- KPbCl3 (Pnma), ion: Cl, by: vacancy, directions: 3: r2SCAN+rVV10 (on a learned potential's structures, which DFT didn't relax again where its forces were small, with any size correction from that potential's own relaxations) migration barrier Em for 3D Cl diffusion by the vacancy mechanism 0.28 eV